First-principles data

When rhombohedral Cl3Cs2GeI3 (space group No. 160) is calculated with PET-OMAD-S (machine-learned potential), the volume is 36 Å³/atom.
When orthorhombic Al2As3Ga (space group No. 44) is calculated with PET-OMAD-S (machine-learned potential), the volume is 23 Å³/atom.
When monoclinic GaIn2N4Sc (space group No. 6) is calculated with r2SCAN, the density is 5.827 g/cm³, the mean distance to the nearest neighbour is 2.042 Å, the lattice constant a is 5.501 Å, the lattice constant b is 3.445 Å, the lattice constant c is 6.020 Å and the β of the conventional cell is 90.14 °.
We ran Stillinger-Weber (force field) on monoclinic Cd7HgS8 (space group No. 8) ((010) in-plane biaxial strain of +2%) and found that its volume is 26 Å³/atom.
We ran PBE on rhombohedral N4Si2Zr (space group No. 160) and found that its mean electron mass is 0.85 m_e.
We ran r2SCAN on orthorhombic tungsten phosphide and found that its density of states within about 0.2 eV of the Fermi level is 0.357 states/eV per atom.
We ran PBE on orthorhombic CoNi3Pd2 (space group No. 38) ((001) in-plane biaxial strain of -1.2%) and found that its longest distance from Pd to its first shell of neighbours is 2.677 Å and its strain normal to the (001) plane is 1.622 %.
When AlB2-type hafnium diboride (space group No. 191) (under 4 GPa) is calculated with MS2, the density of states within about 0.2 eV of the Fermi level is 0.096 states/eV per atom.